Computed values

At the rev-vdW-DF2//r2SCAN+rVV10 level, the reaction 1/2 F2(g) → F(surface) on initially unpassivated molybdenum (110) surface with fluorine adsorbed to an areal density of 7.2 atoms/nm² (lateral cell area of 0.84 nm²) (remark: r2SCAN+rVV10 missed its lab check) shows a mean reaction energy between zero coverage and this coverage of -4.08 eV and an interval-averaged reaction energy (coverage from 4.8/nm² to the current coverage) of -4.12 eV.
At the rev-vdW-DF2//r2SCAN+rVV10 level, the reaction HF(g) → F(surface) + 1/2 H2(g) on initially bare NiAl(110), after adsorbing 17.3 F per nm² (0.92 nm² cell) (remark: r2SCAN+rVV10 missed its lab check; a rebuilt layer, which a real surface needn't reach) shows a mean reaction energy between zero coverage and this coverage of -1.53 eV.